DFT results

Q: What does DFT (PBEsol) give for MnHg$_8$O (space group C2/m)?
A: The volume is 21.2 Å³/atom.